Calculations on Cu2InScO4 [C2/m] with AM05+U (remark: doubtful) yield a hole eff. mass (directional harmonic avg.) of 2.646 m_0.
Calculations on a freestanding sheet of SrBrI with PW91 yield a hole eff. mass (directional harmonic avg.) of 0.823 m_0.
Calculations on HfGe2TiO8 [C2/m] ((010) in-plane biaxial strain of +2%, no out-of-plane cell relaxation) with DFT-r2SCAN yield a hole eff. mass (directional harmonic avg.) of 1.858 m_0, a strain energy per atom of 11.69 meV/atom and an average in-plane normal stress (+ tensile, − compressive) of 8.967 GPa.
Calculations on HfGeSi2O8 [I-4m2] with DFT-PBE yield a hole eff. mass (directional harmonic avg.) of 2.103 m_0.